Simulation summary

TlBiO4 [P21/c]
functional: r²SCAN
shear modulus: 39 GPa
modulus of elasticity in tension: 106 GPa

Fe2CoCu [P4/mmm]
functional: r²SCAN
E_form: 0.03 eV/atom